Simulation summary

## asymmetric 52.2° grain boundary (5 -11 3)/(-5 -9 7) (Σ31) in fcc Al
r2SCAN results
excess volume per area: 0.35 Å